Q: What does HSE06 + one-dimensional multiphonon theory give for the H-O pair (H_i–O_i) in monoclinic hafnia (total magnetic moment 1 μB for q = 0 and 0 μB for q = -1) (remark: one charge is never the lowest (negative U); such values missed their lab check badly, and real capture can be far faster)?
A: The direct multiphonon capture cross-section at 300 K (electron capture at charge 0) is 2.4e-24 cm², the direct multiphonon capture cross-section at 450 K (electron capture at charge 0) is 1e-22 cm², the direct multiphonon capture coefficient at 300 K (electron capture at charge 0) is 2.3e-17 cm³/s and the activation energy of the capture cross-section near 300 K (electron capture at charge 0) is 0.23 eV.

Task: estimate the r2SCAN + one-dimensional multiphonon theory with HSE06 coupling result for Si on Ga's site next to a vacancy of Ga in wurtzite GaN [P63mc] (net spin 1 μB at charge -1 and 0 μB at charge -2) (remark: such values missed their lab check badly, and real capture can be far faster).
Answer: direct multiphonon capture cross-section at 300 K (electron capture at charge -1) 9.1e-20 cm²